formula  space group  theory  remark  formation energy per atom [eV atom⁻¹]
PtSbTe3  R-3m  rev-vdW-DF2  -  -0.19
ordered In0.5Al0.5P  Pmc21  PBEsol  -  -0.39
Ag2LaPS4  C2/m  PBEsol  -  -0.62
ordered Ta0.5Nb0.5TiO4  Pmmm  BLYP  doubtful: it includes the strain energy of another functional's geometry  -3.03